Calculated properties

| crystal | system | functional | remark | energy change from the bare film (per H2O taken up, negative if favorable) [eV] |
|---|---|---|---|---|
| Pca2_1 ZrO2 (100) slab in vacuum (6 cation layers) | polar axis c, with 2 H2O taken up on each face per 26 Å² cell | r2SCAN+rVV10 | this method missed its lab check; the bare film is only metastable | -1.490 |